Computed values

Calculations on a neutral Cd vacancy in CdIn2Se4 (space group P-42m) (28-atom cell, from the pure elements) with GGA-PBE yield a formation energy E_f of 2.66 eV.
With MACE-MPA-0 (machine-learned potential), we obtain for a neutral copper monovacancy (V_Cu) in Cu2GaAlO4 (space group P-3m1) (32 atoms per supercell, pure elements as reference) a formation energy E_f of 0.70 eV.